| compound | system | functional | remark | result |
|---|---|---|---|---|
| unsaturated bond on a Si atom bonded to three other Si atoms, close to the interface of Si$_2$N$_2$O on Si(001) | 1.0 Å into the Si from interface 2, total charge 0, reaction: Si-H + H′2 → Si-H′ + HH′ | RPBE | one path at one site in one model; the same calculation in HSE06 missed its lab check | forward barrier 1.70 eV; reverse barrier 1.70 eV; reaction energy (final less initial state) 0.00 eV |
| free pair of neutral rubidium and indium atoms | lowest-energy state found, with respect to the isolated atoms | scalar-relativistic ωB97M-V | not checked against measurements | interaction energy (2.2 Å apart) 3.131 eV; interaction energy (2.4 Å apart) 1.491 eV; interaction energy (2.6 Å apart) 0.599 eV; interaction energy (2.8 Å apart) 0.138 eV; interaction energy (3 Å apart) -0.164 eV |
| anatase-phase TiO$_2$ in which zirconium replaces 1 of the titanium atoms in 8 formula units | (001) film at +2% biaxial strain, space group P2, the ideal anatase cell's axes a ≤ b, single domain at 0 K and fixed strain | DFT-LDA | the same calculation in r2SCAN+rVV10 missed its lab check; the cell is polar, so this may be a frozen ferroelectric's response | lowest principal static permittivity 26.7; middle principal static permittivity 83.1; highest principal static permittivity 94.7 |
| perovskite-type CaTiO$_3$ in which yttrium replaces 2 of the calcium atoms and aluminum replaces 2 of the titanium atoms in 8 formula units | single quasi-random supercell, zero stress | DFT-LDA | not checked against measurements; the perovskite cell's tilts and polarity may come from its cation order | energy relative to 0.75 perovskite CaTiO3 + 0.25 perovskite YAlO3 36.4 meV per formula unit |
| aqueous conversion of [In(CH4N2O)(H2O)5]³⁺ (octahedral, singlet, ligand bound by 1 carbonyl O) to [In(CH4N2O)(H2O)6]³⁺ (pentagonal bipyramidal, singlet, ligand bound by 1 carbonyl O) | balanced by liquid water; ligand, in any protonation state: urea | r2SCAN-D4/SMD//B3LYP-D4 with no outer waters | not checked against measurements | standard Gibbs energy change at 25 °C 13.2 kJ/mol |
| defect complex of an oxygen vacancy and an added hydrogen atom near the a-Al$_2$O$_3$/a-InGa$_3$Zn$_2$O$_8$ heterointerface | at a depth of 2.6 Å in amorphous InGa$_3$Zn$_2$O$_8$ from interface 1 | r2SCAN meta-GGA | one site in one model; includes a wider rearrangement of the stack; a lower structure may be missing; the passivant doesn't stay bonded at the defect; not checked against measurements | binding energy (positive if bound) relative to interstitial H 5.5 Å into the amorphous InGa3Zn2O8 (Fermi level at the VBM of amorphous InGa3Zn2O8) -0.39 eV; binding energy (positive if bound) relative to interstitial H 5.5 Å into the amorphous InGa3Zn2O8 (Fermi level at mid-gap of amorphous InGa3Zn2O8) -0.39 eV; binding energy (positive if bound) relative to interstitial H 5.5 Å into the amorphous InGa3Zn2O8 (Fermi level at the CBM of amorphous InGa3Zn2O8) -0.39 eV |
| the aqueous cleavage of the Si-C bond of Si(OH)2F-CH2SiH3 (a cluster model of SiC or SiCO) by HF2⁻ | 3 further explicit waters, etchant at 1 mol/L, associative path | LC-ωPBE-D3(BJ)/SMD//B3LYP-D4 | this method missed its lab check | Gibbs energy barrier at 25 °C (largest rise from the reactants or any minimum reached first) 143.1 kJ/mol; log10 of the Eyring rate per bond in s⁻¹ (25 °C, 1 mol/L of etchant) -12.3 |
| a-In–Ga–Zn–O with cation ratio In:Ga:Zn = 1:1:2 | In atom (bonded to 6 O; 3.73 Å from the defect) at an O vacancy holding one H (charge +1; as H on metal; the missing O was bonded to 1 In, 1 Ga and 2 Zn; nearest metals Zn at 1.9 Å, Zn at 1.9 Å, In at 2.3 Å, Ga at 2.9 Å and Ga at 3.6 Å) | r2SCAN meta-GGA | not checked against measurements; a learned potential made the glass; without the cell's charged background, about 0.2 eV higher per unit of positive charge; with the core hole its sign may differ | initial-state In 1s binding-energy shift (relative to its element's mean in the defect-free film) 0.18 eV; initial-state In 1s binding-energy shift (relative to the same atom without the defect) 0.20 eV |
| amorphous SiCN:H dielectric whose H atomic fraction is 39% (represented by Si$_{36}$N$_{22}$C$_{28}$H$_{54}$) | reaction Si-N + HCl → Si-Cl + H-N of one molecule with one Si-N bond, one typical 1.77 Å Si–N bond, bonded neighbours: 1 N and 3 C for the target Si, 3 Si for the outgoing N, whose back-bonds lie at 113° and 119° to the bond | r2SCAN+rVV10 | not checked against measurements; the glass is a bond-switching model | energy of the molecule beside the bond before it reacts (relative to the free gas and the empty glass) -0.40 eV |
| calcium- and zirconium-codoped wurtzite AlN, with 8.33% and 8.33% of cation sites occupied, respectively | (0001) monodomain film, in-plane biaxial strain +2%, a single quasi-random Al$_{40}$Ca$_4$Zr$_4$N$_{48}$ configuration | r2SCAN meta-GGA | not checked against measurements | elastic constant C11 301 GPa; elastic constant C12 115 GPa; elastic constant C13 110 GPa; elastic constant C33 244 GPa; elastic constant C44 109 GPa |
| aqueous cleavage of the P-O bond of [PH(O)2-OCH2CH3]⁻ by acid hydrolysis with H3O⁺ | with 3 extra water molecules treated explicitly, 1 mol L⁻¹ etchant, direct pathway involving no adduct | DLPNO-CCSD(T)/CBS//B3LYP-D4 plus ωB97M-V/SMD solvation | this method missed its lab check; the change with temperature is unreliable | log10 of the Eyring rate per bond in s⁻¹ (80 °C, 1 mol/L of etchant) -4.7; log10 of the Eyring rate per bond in s⁻¹ (160 °C, 1 mol/L of etchant) -3.1 |
| gas-phase reaction Al(CH3CH(CH2)CH3)2(acac) → Al(CH3CH(CH2)CH3)2 + acac | acac: acetylacetonate | ωB97M(2)//PBE0-D3(BJ) | not checked against measurements | reaction enthalpy at 298 K 580.9 kJ/mol |